First-principles data

Task: estimate the r²SCAN molecular dynamics result for a recoiling Al atom in AlF3 (α-AlF3 structure, bonded to 6 F, 176-atom cell at 0 K, kicked about 3° off [10-10], 40° from pointing at a bonded neighbour, on a line that passes 1.1 Å from the F atom 1.4 Å ahead, one trajectory after a recoil of 81 eV).
Answer: E$_{pot}$(t = 3.28 fs) − E$_{pot}$(perfect crystal) 8.39 eV, E$_{pot}$(t = 4.72 fs) − E$_{pot}$(perfect crystal) 13.51 eV, E$_{pot}$(t = 7.28 fs) − E$_{pot}$(perfect crystal) 11.84 eV, E$_{pot}$(t = 11.01 fs) − E$_{pot}$(perfect crystal) 13.80 eV, E$_{pot}$(t = 15.95 fs) − E$_{pot}$(perfect crystal) 20.45 eV and E$_{pot}$(t = 23.67 fs) − E$_{pot}$(perfect crystal) 24.59 eV

Q: What does r2SCAN give for a recoiling N atom in GaN (P63mc) (wurtzite structure, bonded to 4 Ga, 192-atom cell at 0 K, kicked along [-0.37 1 -0.63 0.32], 20° from pointing at a bonded neighbour, on a line that passes 0.7 Å from the Ga atom 1.8 Å ahead, one trajectory after a recoil of 29.7 eV) (remark: not checked against measurements; may depend on the k-points and the cell's size)?
A: The highest potential energy of any trajectory frame, referenced to the ideal crystal is 23.72 eV.

Task: estimate the r²SCAN molecular dynamics result for a recoiling S atom in WS2 (2H polytype, bonded to 3 W, 150-atom cell at 0 K, at r2SCAN+rVV10's lattice, kicked along [-1 0.04 0.96 0.42], 4° from pointing at a bonded neighbour, on a line that passes 0.2 Å from the W atom 2.4 Å ahead, one trajectory after a recoil of 17.2 eV).
Answer: E$_{pot}$(t = 445.55 fs) − E$_{pot}$(perfect crystal) 11.40 eV, E$_{pot}$(t = 663.19 fs) − E$_{pot}$(perfect crystal) 10.19 eV and E$_{pot}$(t = 992.3 fs) − E$_{pot}$(perfect crystal) 9.09 eV

Q: What does r2SCAN give for the S recoil in MoS$_{2}$ (2H stacking, CN = 3 (Mo), 150-atom cell, 0 K, cell parameters from r2SCAN+rVV10, launched in the [-0.18 -0.82 1 0.12] direction, 50° off the nearest bond, miss distance 0.8 Å from the Mo atom 3.9 Å in front, one MD trajectory, 24.8 eV PKA) (remark: not checked against measurements)?
A: The highest potential energy of any trajectory frame, referenced to the ideal crystal is 20.67 eV.

Task: estimate the HSE06 on r²SCAN geometries result for the B recoil in cubic BN (No. 216) (individual trajectory, 184-atom cell, T = 0 K, struck atom bound to 4 N atoms and given 61.6 eV of kinetic energy, directed about 3° from [$\bar{1}$$\bar{1}$$\bar{1}$] and 68° from the direction of a bonding partner, N atom 4.7 Å forward along the recoil axis at a lateral offset of 0.2 Å) (remark: not checked against measurements).
Answer: highest potential energy of any trajectory frame, referenced to the ideal crystal 44.54 eV

Task: estimate the PBEsol on r²SCAN geometries result for the Ga recoil in cubic GaSb (No. 216) (11.9 eV PKA bonded to 4 Sb, 144-atom supercell, 0 K, recoil along [1 1 0.17], 28° from the direction to a bonded neighbor, impact parameter 0.5 Å relative to the Ga atom 4.3 Å ahead, single trajectory) (remark: not checked against measurements).
Answer: highest potential energy of any trajectory frame, referenced to the ideal crystal 8.37 eV